Computed values

Task: estimate the r²SCAN+rVV10 result for a free-standing (100) film of 6 cation layers cut from β (C2/m) Ga2O3 (indexed on a 12.2 × 3.0 × 5.8 Å cell, at +2% biaxial strain, bare) (remark: not checked against measurements).
Answer: mean bond length of O bound to 3 cations (at the surface) 1.97 Å and mean Bader charge of O bound to 3 cations (at the surface) -1.27 e

Task: estimate the DFT-LDA result for polar orthorhombic HfO<sub>2</sub> (space group Pca2₁) ((111) film at +3% biaxial strain) (remark: not checked against measurements).
Answer: mean static permittivity (at fixed strain) 24.9, static permittivity normal to the film (at fixed strain) 22.7, mean optical permittivity 5.14, static permittivity along the long axis a (at fixed strain) 20.9, static permittivity along b (at fixed strain) 27.8 and static permittivity along the polar axis c (at fixed strain) 26.1

Q: What does DFT (r2SCAN) give for an O atom (bonded to 2 Ga and 1 Zn; 3.76 Å from the defect) at an O vacancy (charge 0; the missing O was bonded to 1 Ga and 3 Zn; nearest metals Zn at 1.7 Å, Ga at 1.8 Å, Zn at 2.2 Å, Zn at 3.3 Å and Zn at 3.5 Å) in InGaZnO<sub>4</sub> in a low-density amorphous state at 5.53 g/cm³ (remark: not checked against measurements; a learned potential made the glass; with the core hole its sign may differ)?
A: The initial-state O 1s binding-energy shift (relative to its element's mean in the defect-free film) is 0.26 eV and the initial-state O 1s binding-energy shift (relative to the same atom without the defect) is -0.05 eV.

Q: What does rev-vdW-DF2 give for CH2CHC adsorbed on Si-terminated TiSi(210) (axes b < c < a) (remark: this method missed its lab check)?
A: The formation energy (against CH4(g) and H2(g)) is 2.99 eV.

Q: What does DFT (r2SCAN) give for an O atom (bonded to 3 In; to 3 In and 1 Ga without the defect; 2.76 Å from the defect) at interstitial H (charge +1; as a hydroxyl; nearest metals In at 2.6 Å, In at 2.6 Å, In at 2.7 Å, Ga at 2.8 Å and Ga at 2.9 Å) in amorphous In-Ga-Zn-O (In:Ga:Zn = 3:1:2) (remark: such values missed their lab check; a learned potential made the glass)?
A: The quadrupole coupling C_Q of ¹⁷O is 3.52 MHz and the field-gradient asymmetry η is 0.09.

Task: estimate the rev-vdW-DF2 result for an adsorbate layer of CH<sub>3</sub>C on TaSi<sub>2</sub>(10-12) with Si termination (1.53 nm² cell).
Answer: work function (0.7 per nm²) 4.81 eV, mean Bader charge per adsorbate (0.7 per nm²) -1.65 e, work function (2.6 per nm²) 4.50 eV, mean Bader charge per adsorbate (2.6 per nm²) -1.53 e, work function (3.9 per nm²) 4.28 eV and mean Bader charge per adsorbate (3.9 per nm²) -1.55 e

Task: estimate the scalar-relativistic r²SCAN result for the N–Tc pair (neutral atoms, isolated) (lowest electronic state found, the interaction energy over the bare nuclei's repulsion) (remark: not checked against measurements).
Answer: screening function (0.15 Å apart) 0.342, screening function (0.2 Å apart) 0.269, screening function (0.25 Å apart) 0.212, screening function (0.3 Å apart) 0.167, screening function (0.35 Å apart) 0.132 and screening function (0.4 Å apart) 0.106

Task: estimate the DFT (r2SCAN) result for H<sub>i</sub>-Zr<sub>Si</sub> in alpha-quartz SiO<sub>2</sub> (space group P3<sub>2</sub>21, No. 154) (charge -1, C1 symmetry, local vibrational mode: the highest of 4, mainly a stretch of Zr-H).
Answer: share of the mode's kinetic energy (on the defect's H) 0.96 and angle of the motion from the c axis (for the defect's H) 67 degrees

Task: estimate the r²SCAN on HSE06 geometries result for the point defect Fe<sub>i</sub> in zinc-blende SiGe (an ordered alloy, charge +1, spin 3/2, about C3v symmetry, nucleus: Ge with 4 Si at 2.38 to 2.40 Å, 4.89 Å from the atom with the most spin) (remark: the isotropic part lacks core polarization).
Answer: isotropic ⁷³Ge hyperfine coupling a -2.10 MHz and axial ⁷³Ge hyperfine coupling b (A∥ = a + 2b) -0.81 MHz

Task: estimate the ωB97M-V//ωB97X-D3(BJ) result for the gas-phase ion-pair formation e⁻ + SiH3CH2SiH2Me → SiH2Me⁻ + CH2SiH3⁺ (rearranged) + e⁻ (parent molecule: 1,3-disilabutane) (remark: not checked against measurements).
Answer: thermochemical threshold energy at 0 K 9.53 eV

Q: What does CCSD(T)//ωB97X-D3(BJ) give for gaseous BMeF2 (name: difluoro(methyl)borane) (remark: a structure keeps a stray imaginary mode)?
A: The adiabatic ionization energy is 11.80 eV.

Task: estimate the r²SCAN+rVV10 result for CF4 adsorbed on Si(110), with one H on each top Si atom (coverage 0.80 per nm², intact).
Answer: shortest nonbonded distance from adsorbate F to surface Si 3.53 Å and largest change in C-F bond length on adsorption -0.001 Å

Q: What does LAK give for NaLuPd<sub>6</sub>O<sub>8</sub> (space group Pm-3, No. 200) (r2SCAN structure) (remark: it has a gap, or nearly one, in some functional, so may be no metal)?
A: The product ρλ of resistivity and mean free path (constant mean free path) is 109 ×10⁻¹⁶ Ω m².

Task: estimate the B2GP-PLYP-D3(BJ)//ωB97X-D3(BJ) result for the gas-phase dissociative electron attachment e⁻ + MoEtCl → MoEt + Cl⁻ (remark: not checked against measurements).
Answer: thermochemical threshold energy at 0 K 0.94 eV

Q: What does one-shot HSE06 on r²SCAN+rVV10 orbitals and geometries give for a vacuum-separated ZrO<sub>2</sub> (100) slab containing 5 cation layers and constructed from the monoclinic structure (space group P21/c) (bare) (remark: not checked against measurements)?
A: The surface energy (mean of both faces) is 1.85 J/m2 and the energy relative to the bulk monoclinic (P21/c) phase is 640.3 meV per cation.

Task: estimate the r²SCAN on r²SCAN+rVV10 geometries result for one CH4 molecule in amorphous Si<sub>4</sub>O<sub>5</sub>N<sub>2</sub> network (at one cell's lowest site, centred 3.24 Å from the nearest atom of the undisturbed glass, closest contact H to O 2.46 Å) (remark: not checked against measurements; a learned potential made the glass).
Answer: solution energy (from the free gas, negative if bound) -0.02 eV